First-principles data

r2SCAN meta-GGA gives La3CrWO6S3 (P6_3/m) (temp. 300 K) a lattice heat conductivity of 3.4 W/m-K, a monoisotopic lattice thermal conductivity of 3.5 W/m-K, a lattice thermal conductivity of a polycrystal with 100 nm grains of 2.6 W/m-K, a lattice heat diffusivity of 1.5 mm²/s, an isochoric volumetric heat capacity of 2.23 MJ/(m³ K) and a mode-heat-capacity-weighted average anharmonic linewidth as a percentage of frequency of 1.8. r2SCAN meta-GGA gives Na2Cu2ZrS4 (C2/m) an rms vibrational amplitude of Zr in the a direction at 298 K of 0.093 Å, an rms displacement of Zr along the b axis at 298 K of 0.089 Å, an rms vibrational amplitude of zirconium in the c direction at 298 K of 0.096 Å, an rms vibrational amplitude of S in the a direction at 298 K of 0.095 Å, an rms displacement of S along the b axis at 298 K of 0.095 Å and an rms vibrational amplitude of sulfur in the c direction at 298 K of 0.096 Å.